Computed values

trigonal magnesium lanthanum nickel phosphide (MgLaNi2P2) (space group #164)
functional: hybrid DFT (HSE06)
calculated Eg: 0.0 eV